DFT results

Al₂Te₅ (Cmc2₁, orthorhombic) (under biaxial strain of -1% in the (001) plane) was studied in PET-OMAD-S+D3(BJ) (machine-learned potential), where its total energy per atom referenced to zero strain equals 0.965 meV atom⁻¹ and its mean in-plane normal stress in the tension-positive convention equals -0.573 GPa.